{"compound": "delafossite silver gallium oxide", "space_group": "R-3m, No. 166", "system": "temperature: 300, carriers: electrons, doping: 19", "method": "r²SCAN", "ratio of the best axis's peak power factor with electrons at 300 K by AMSET to the worst axis's at that doping": 1.9, "peak figure of merit with electrons at 300 K for an assumed lattice": 0.13, "electrons' deformation potential [eV]": 7.6, "electronic permittivity, as AMSET was given it": 5.6, "static permittivity, as AMSET was given it": 10.6, "polar phonon's effective energy [meV]": 62}
{"compound": "BeSnP2", "space_group": "I-42d", "system": "temperature: 300, carriers: electrons, doping: 19", "method": "r²SCAN", "ratio of the best axis's peak power factor with electrons at 300 K by AMSET to the worst axis's at that doping": 9.0, "peak figure of merit with electrons at 300 K for an assumed lattice": 0.64, "electrons' deformation potential [eV]": 1.8, "electronic permittivity, as AMSET was given it": 9.8, "static permittivity, as AMSET was given it": 11.8}